Calculations on SnGeS2 [No. 160] with HSE06 yield a computed bandgap energy of 0.30 eV.

Calculations on NaUVO6 [No. 14] with r²SCAN yield a formation enthalpy of -2.85 eV per atom.

With GGA-PBE, we obtain for elpasolite Rb2NaFeF6 a maximum on-site magnetic moment of 3.92 μ_B, a saturation magnetic polarisation Js of 0.00 T and a min(E_non-FM) − EFM of -2 meV per magnetic atom.

Calculations on LiAs4O6Cl [No. 166] with DD-r²SCANH with spin-orbit coupling yield a computed bandgap energy of 4.55 eV.

Calculations on KIrF7 [No. 146] with r²SCAN yield a ρ of 4.37 g/cc, a decomposition energy ΔEd (compound minus competing phases) of 33 meV per atom and a crystal binding energy relative to isolated atoms of 3.46 eV per atom.

With GGA-PBE, we obtain for BaPt2Cd4 [P42/mnm] a formation enthalpy of -0.48 eV per atom.

With vdW-DF3-opt2, we obtain for Na3AlAs2 [No. 72] a magnetization M of 0.00 μB per atom.

Calculations on double perovskite Sr2ZnMoO6 [No. 87] with GGA-PBE yield a ρ of 5.63 g/cc, a decomposition energy ΔEd (compound minus competing phases) of 39 meV per atom and a crystal binding energy relative to isolated atoms of 5.28 eV per atom.

Calculations on LiCuF4 [P21/c] with DD-r²SCANH with spin-orbit coupling yield a computed bandgap energy of 4.19 eV.

Calculations on CsYO2 [No. 194] with HSE06 yield an atomic volume of 18.4 Å^3/atom.

With GGA-PBE, we obtain for HfTaRu2Sb2 [I-42d] a magnetization M of 0.00 μB per atom.

Calculations on Na5AgBi2 [No. 59] with r²SCAN+rVV10 yield a shear modulus of 15 GPa and a Young's modulus of 37 GPa.

Calculations on Ta2VSiC [No. 63] with GGA-PBE yield a formation enthalpy of -0.60 eV per atom.

Calculations on RbSc(SO4)2 [No. 165] with r²SCAN yield a ρ of 2.94 g/cc, a decomposition energy ΔEd (compound minus competing phases) of -22 meV per atom and a crystal binding energy relative to isolated atoms of 5.00 eV per atom.

Calculations on Ba3V2S8 [No. 166] (no spin) with GGA-PBE yield an atomic volume of 26.6 Å^3/atom.

Calculations on AgBiPo2 [No. 62] with r²SCAN+rVV10 yield an atomic volume of 31.2 Å^3/atom.

With r²SCAN, we obtain for TiMnPt [No. 11] a ρ of 10.65 g/cc, a decomposition energy ΔEd (compound minus competing phases) of 76 meV per atom, a crystal binding energy relative to isolated atoms of 5.16 eV per atom and a Fermi-level density of states of 0.55 per eV per atom.

With GGA-PBE, we obtain for OsBe2B2 [No. 44] a magnetization M of 0.00 μB per atom.

Calculations on Li2ThN2 [P-3m1] (gap: HSE06, wavelength: 589, thickness: 500) with r²SCAN with independent particles and HSE06's gap, at 589 nm yield a refractive index at 589 nm (for photon energies below the direct gap) of 2.54 and a Δn at 589 nm (for hν < direct Eg) of 0.272.

Calculations on KBaMgF5 [No. 129] with r²SCAN+rVV10 yield a magnetization M of 0.00 μB per atom.

With r²SCAN, we obtain for Pd6PtHg2Tl [No. 65] a formation enthalpy of -0.17 eV per atom.

With r²SCAN+U, we obtain for Na3CrF6 [No. 225] a maximum on-site magnetic moment of 2.39 μ_B, a saturation magnetic polarisation Js of 0.27 T and a min(E_non-FM) − EFM of 0.0 meV per magnetic atom.

Calculations on LiSrSb [No. 62] with HSE06 yield a computed bandgap energy of 1.16 eV.

With r²SCAN+U, we obtain for Ba3FeNb2O9 [No. 164] a magnetization M of 0.00 μB per atom.

Calculations on RbCaSb [No. 129] with r²SCAN yield a magnetization M of 0.00 μB per atom.

Calculations on BaNiO2 [No. 63] with HSE06 yield a computed bandgap energy of 2.61 eV.

With r²SCAN, we obtain for Ca2Cu3GaSb [No. 194] an atomic volume of 21.0 Å^3/atom.

Calculations on Li2Pd2Bi [No. 166] with r²SCAN yield a ρ of 8.64 g/cc, a crystal binding energy relative to isolated atoms of 3.16 eV per atom and a Fermi-level density of states of 0.379 per eV per atom.

With r²SCAN, we obtain for Mg2SiS4 [No. 62] a formation enthalpy of -1.25 eV per atom.

Calculations on Na2FeO3 [No. 2] with r²SCAN yield a maximum on-site magnetic moment of 2.97 μ_B, a saturation magnetic polarisation Js of 0.00 T and a min(E_non-FM) − EFM of -121 meV per magnetic atom.

With r²SCAN, we obtain for CaTiMoO5 [No. 31] an atomic volume of 13.2 Å^3/atom.

With r²SCAN+U, we obtain for NaNi2SbO6 [No. 146] an atomic volume of 10.6 Å^3/atom.